First-principles data

PtPdNi2Mn (P21/m, monoclinic) was studied in DFT-r2SCAN, where its magnitude of the Mn spin magnetic moment with spin-orbit coupling equals 3.86 μ_B, its magnitude of the Ni spin magnetic moment with spin-orbit coupling equals 0.84 μ_B, its magnitude of the Pd spin magnetic moment with spin-orbit coupling equals 0.24 μ_B, its magnitude of the Pt spin magnetic moment with spin-orbit coupling equals 0.29 μ_B and its net spin moment with SOC equals 5.98 μB per formula unit. KAgNpBr6 (P-31c) was studied in r²SCAN+rVV10, where its magnitude of the Np spin magnetic moment with spin-orbit coupling equals 2.83 μ_B and its net spin moment with SOC equals 2.88 μB per formula unit.